{"compound": "COH adsorbate on a Ni/Si-terminated NiSi(010) slab (bulk axes b < a < c)", "method": "rev-vdW-DF2", "remark": "this method missed its lab check", "ΔE_form with CH₄, H₂O and H₂ gases as the energy reference [eV]": 1.79}
{"compound": "adsorbed CH₂CH₂OH on Ir(111)", "method": "RPBE//rev-vdW-DF2", "remark": "the same calculation in rev-vdW-DF2 missed its lab check", "ΔE_form with CH₄, H₂O and H₂ gases as the energy reference [eV]": 2.41}
{"compound": "O-site H (H_O) in an amorphous InGaZnO₄ model cooled at 270 K/ps", "system": "Fermi level at the CBM, ½O₂ and ½H₂ as reference states, averaged over 4 sites with 2 In and 1 Ga as nearest neighbors", "method": "HSE", "remark": "a learned potential made the glass; not checked against measurements; some of its traps are shallow in r2SCAN, and may ionise in a larger cell", "formation energy of the defect in the -1 charge state [eV]": 3.83}
{"compound": "CCHCHCHCHC on Si-terminated Mo₅Si₃(110)", "method": "rev-vdW-DF2", "remark": "this method missed its lab check", "E_form using CH₄ gas and H₂ gas as references [eV]": 6.69}
{"compound": "one absorbed water molecule (undissociated or split into a hydroxyl pair) in an amorphous oxide with cation ratio In:Ga:Zn = 3:1:1", "system": "at a site beside a void where it rests at charge 0 as two hydroxyls, with O bonded to In at 2.15 Å, In at 2.18 Å, Zn at 2.24 Å, and O bonded to In at 2.12 Å, In at 2.29 Å, Fermi level at the conduction band minimum, against water vapour", "method": "HISS", "remark": "a learned potential made the glass; not checked against measurements, and a related check on crystals missed; without dispersion; one site in one model", "formation energy of the defect in the 0 charge state [eV]": -1.37}
{"compound": "fluorine interstitial (F_i) in amorphous Ga-Zn oxide with Ga:Zn = 1:1", "system": "fluoride site at q = -1, F–Zn bond lengths 1.95, 1.97 and 2.43 Å, EF at the CBM, referenced to ½F₂", "method": "DD-PBE0", "remark": "a learned potential made the glass; not checked against measurements; one site in one model", "formation energy of the defect in the -1 charge state [eV]": -4.44}
{"compound": "interstitial O in amorphous In-Ga oxide (In:Ga = 2:1)", "system": "at a site where it rests at charge 0 as a peroxide ion, with O bonded to Ga at 2.14 Å, In at 2.24 Å, In at 2.44 Å, and O bonded to Ga at 2.05 Å, In at 2.23 Å, In at 2.40 Å, In at 2.63 Å, Fermi level at the conduction band minimum, against ½O2", "method": "DD-PBE0", "remark": "a learned potential made the glass; not checked against measurements, and a related check on crystals missed; one site in one model", "formation energy of the defect in the 0 charge state [eV]": 1.29, "formation energy of the defect in the -2 charge state [eV]": -1.81}
{"compound": "AlH(N(CH3)3) adsorbed on Al/Ir-terminated IrAl(110)", "method": "r2SCAN+rVV10//rev-vdW-DF2", "remark": "the same calculation in rev-vdW-DF2 missed its lab check; a bond is so stretched that an adsorbate may be little more than its pieces", "formation energy relative to Al(s), CH₄(g), NH₃(g) and H₂(g) [eV]": -0.26}
{"compound": "SiCl2SiCl3 adsorbed on Si-terminated TiSi(210) (axes b < c < a)", "method": "rev-vdW-DF2", "remark": "this method missed its lab check", "ΔE_form with HCl, SiH₄ and H₂ gases as the energy reference [eV]": -6.09}
{"compound": "Ru(cod)(CO)2 adsorbed on Ru(0001)", "system": "cod: 1,5-cyclooctadiene", "method": "RPBE//rev-vdW-DF2", "remark": "the same calculation in rev-vdW-DF2 missed its lab check", "formation energy relative to Ru(s), CH₄(g), H₂O(g) and H₂(g) [eV]": 12.24}
{"compound": "Cp adsorbed on Si-terminated C49-TiSi2(021) (axes a < c < b)", "method": "optB88-vdW//rev-vdW-DF2", "remark": "the same calculation in rev-vdW-DF2 missed its lab check", "E_form using CH₄ gas and H₂ gas as references [eV]": 5.24}
{"compound": "F on O's site in amorphous In-Ga-Zn oxide (In:Ga:Zn = 2:3:1)", "system": "at an O site originally bonded to Ga at 1.86 Å, In at 2.05 Å, Ga at 2.23 Å, Fermi level at the conduction band minimum, against ½F2 and ½O2", "method": "HSE", "remark": "a learned potential made the glass; not checked against measurements; one site in one model; may include the glass's own relaxation", "formation energy of the defect in the +1 charge state [eV]": -0.54, "formation energy of the defect in the -1 charge state [eV]": -0.32}
{"compound": "self-trapped holes (a peroxide at charge +2) in amorphous In-Ga-Zn oxide (In:Ga:Zn = 4:2:3)", "system": "on atoms within a few Å of an O site at the top of the valence band, originally bonded to Zn at 1.90 Å, In at 2.04 Å, In at 2.17 Å, Fermi level at the conduction band minimum, against the perfect film", "method": "HSE", "remark": "a learned potential made the glass; not checked against measurements, and a related check on crystals missed; one site in one model", "formation energy of the defect in the +2 charge state [eV]": 2.22}
{"compound": "Ti(CH3CH(CH3)OH)(CH3CH(CH3)O)3(NH) adsorbed on N/Ti-terminated TiN(100)", "method": "r2SCAN+rVV10//rev-vdW-DF2", "remark": "the same calculation in rev-vdW-DF2 missed its lab check", "reaction energy of formation from solid titanium and the gases CH₄, H₂O, NH₃ and H₂ [eV]": 1.05}
{"compound": "adsorbed AlHF on Mo(110)", "method": "optB88-vdW//rev-vdW-DF2", "remark": "the same calculation in rev-vdW-DF2 missed its lab check; some starts fell apart, so it may be short-lived", "formation energy referenced to solid aluminum and HF gas [eV]": -3.00}
{"compound": "V_O in a-In-Ga-Zn-O (In:Ga:Zn = 1:3:6)", "system": "site-averaged, Fermi level at the conduction band minimum (n-type limit), ½O₂ reference", "method": "HISS", "remark": "a learned potential made the glass; not checked against measurements; some of its traps are shallow in r2SCAN, and may ionise in a larger cell", "formation energy of the defect in the 0 charge state [eV]": 4.09}
{"compound": "oxygen interstitial defect in amorphous In-Ga-Zn oxide of metal composition In:Ga:Zn = 10:1:1", "system": "at a site where it rests at charge 0 as a peroxide ion, with O bonded to In at 2.13 Å, In at 2.20 Å, and O bonded to In at 2.14 Å, In at 2.29 Å, In at 2.47 Å, Fermi level at the conduction band minimum, against ½O2", "method": "HISS", "remark": "a learned potential made the glass; not checked against measurements, and a related check on crystals missed; one site in one model", "formation energy of the defect in the 0 charge state [eV]": 0.95, "formation energy of the defect in the -2 charge state [eV]": -1.35}
{"compound": "fluorine interstitial (F_i) in amorphous In-Zn oxide with In:Zn = 1:3", "system": "fluoride site at q = -1, F–Zn bond lengths 2.09, 2.10 and 2.21 Å, EF at the CBM, referenced to ½F₂", "method": "HSE06 (relaxed in HSE06)", "remark": "a learned potential made the glass; not checked against measurements; one site in one model", "formation energy of the defect in the -1 charge state [eV]": -2.78}
{"compound": "adsorbed SiH₃SiH₂ on Rh(111) with preadsorbed Si at 9.9 atoms/nm²", "system": "supercell area of 1.01 nm²", "method": "optB88-vdW//rev-vdW-DF2", "remark": "the same calculation in rev-vdW-DF2 missed its lab check on clean surfaces", "E_form using SiH₄ gas and H₂ gas as references [eV]": -0.89}
{"compound": "adsorbed BH₂ on Ni(111)", "method": "RPBE//rev-vdW-DF2", "remark": "the same calculation in rev-vdW-DF2 missed its lab check", "E_form using BH₃ gas and H₂ gas as references [eV]": -1.35}
{"compound": "interstitial oxygen close to the interface of amorphous Al₂O₃ with the (001) face of In₂O₃ in the bixbyite structure", "system": "1.9 Å into the amorphous Al2O3 from interface 2, bonded to 2 Al + 1 In at charge +2, bonded to 4 Al at charge -2, Fermi level at the VBM of bixbyite In2O3, against O2 molecules", "method": "r²SCAN", "remark": "one site in one model; the defect moves or rebonds away from this site; not checked against measurements", "formation energy, charge state 0 [eV]": 1.06}
{"compound": "SiClN(CH₃)₂ on Si-terminated NiSi₂(111)", "method": "optB88-vdW//rev-vdW-DF2", "remark": "the same calculation in rev-vdW-DF2 missed its lab check", "formation energy against CH₄(g), NH₃(g), SiH₄(g), HCl(g) and H₂(g) [eV]": -0.30}
{"compound": "Ta(CH3O) adsorbed on Al-terminated Al3Ta(110)", "method": "optB88-vdW//rev-vdW-DF2", "remark": "the same calculation in rev-vdW-DF2 missed its lab check", "formation energy relative to Ta(s), CH₄(g), H₂O(g) and H₂(g) [eV]": 1.04}
{"compound": "interstitial N₂ in amorphous In-Ga-O (In:Ga = 1:5)", "system": "site next to a void, relaxing at q = 0 to an N₂ molecule with no N–metal bonds, Fermi level at the CBM, referenced to gas-phase N₂", "method": "HSE06 (relaxed in HSE06)", "remark": "a learned potential made the glass; not checked against measurements; without dispersion; one site in one model", "formation energy of the defect in the 0 charge state [eV]": 1.40}
{"compound": "CH₂CH/MoSi₂(101̄1) (hexagonal phase, Si termination)", "method": "RPBE//rev-vdW-DF2", "remark": "the same calculation in rev-vdW-DF2 missed its lab check", "E_form using CH₄ gas and H₂ gas as references [eV]": 2.28}
{"compound": "intact N₂ molecule in the interstitial space of amorphous In–Ga–Zn oxide (In/Ga/Zn = 2/1/3)", "system": "at a site beside a void where it rests at charge 0 as an N2 molecule, with N bonded to Zn at 2.48 Å, and N bonded to Zn at 2.41 Å, Fermi level at the conduction band minimum, against N2 gas", "method": "HSE", "remark": "a learned potential made the glass; not checked against measurements; without dispersion; one site in one model", "formation energy of the defect in the 0 charge state [eV]": 1.47}
{"compound": "Cu(CH3N(CH3)CH2C(CH3)O) adsorbed on Al-terminated θ-CuAl2(001)", "method": "optB88-vdW//rev-vdW-DF2", "remark": "the same calculation in rev-vdW-DF2 missed its lab check", "reaction energy of formation from solid copper and the gases CH₄, H₂O, NH₃ and H₂ [eV]": 3.04}
{"compound": "one added water molecule (whole or as two hydroxyls) in amorphous In-Zn oxide (In:Zn = 5:1)", "system": "at a site beside a void where it rests at charge 0 as two hydroxyls, with O bonded to Zn at 2.00 Å, In at 2.27 Å, In at 2.28 Å, and O bonded to Zn at 2.10 Å, In at 2.20 Å, In at 2.22 Å, Fermi level at the conduction band minimum, against water vapour", "method": "HSE", "remark": "a learned potential made the glass; not checked against measurements, and a related check on crystals missed; without dispersion; one site in one model", "formation energy of the defect in the 0 charge state [eV]": -1.36}
{"compound": "Al(CH₃CH(CH₃)O)Cl* on Al-terminated Al₃Ti(110)", "method": "optB88-vdW//rev-vdW-DF2", "remark": "the same calculation in rev-vdW-DF2 missed its lab check", "reaction energy of formation from solid aluminum and the gases CH₄, H₂O, HCl and H₂ [eV]": -1.92}
{"compound": "Ru(PF₃) on Al-terminated RuAl(100)", "method": "r2SCAN+rVV10//rev-vdW-DF2", "remark": "the same calculation in rev-vdW-DF2 missed its lab check", "formation energy relative to Ru(s), HF(g), PH₃(g) and H₂(g) [eV]": -1.70}
{"compound": "V_O defect in the interface region of a-Al₂O₃ on a-InGa₃Zn₂O₈", "system": "3-coordinated site (all Al) in a-Al₂O₃, 0.7 Å away from interface 1, EF at the top of the a-InGa₃Zn₂O₈ valence band, μ set by molecular O₂", "method": "HISS", "remark": "one site in one model; a lower structure may be missing; not checked against measurements", "formation energy, charge state +2 [eV]": -2.47}
{"compound": "Hf(NH) on Hf/N-terminated HfN(100)", "method": "r2SCAN+rVV10//rev-vdW-DF2", "remark": "the same calculation in rev-vdW-DF2 missed its lab check; the program warned about an electronic state", "energy of formation from Hf(s), NH₃(g) and H₂(g) [eV]": -0.04}